Compound	Symmetry	Functional	Enthalpy of formation [eV/atom]	lab value
TaNbC2	P-3m1	MACE-MPA-0 (machine-learned potential)	-0.27	-
Ga3Ti	P4/mmm, No. 123	GGA-PBE	-0.15	-
rock-salt GeS	Fm-3m, No. 225	PET-OMat-S (machine-learned potential)	-0.21	GeS (Pnma): formation enthalpy = -69 kJ/mol (298 K)
Nb2TiN3	P-6m2, No. 187	GGA-PBEsol	-1.42	-